Calculated properties

EuRh4SbAs2 [P4/mmm, #123] by DFT-r2SCAN -> computed energy band gap 0.00 eV
Na9Sr3Ni3MoF24 [P1, #1] by DFT-r2SCAN -> computed energy band gap 2.45 eV
mercury selenide [I4/m, #87] by DFT-HSE06 -> computed energy band gap 1.72 eV; vs measured: HgSe (F-43m): band gap 0.0 eV (zero-gap material)
Tl2PdI4Br2 [P2_1/c, #14] by DFT-HSE06 -> computed energy band gap 0.75 eV
BaBeGeO4 [Cm, #8] by DFT-HSE06 -> computed energy band gap 5.80 eV
B-Ta2O5 [C2/c] by DFT-HSE06 -> computed energy band gap 4.74 eV; vs measured: Ta2O5 (phase not stated): band gap 4.0 eV
Ba2MnF6 [I4/mmm] by DFT-HSE06 -> computed energy band gap 5.04 eV
Cs2CuInCl6 (cesium copper indium chloride) [Cmcm, #63] by DFT-HSE06 -> computed energy band gap 0.52 eV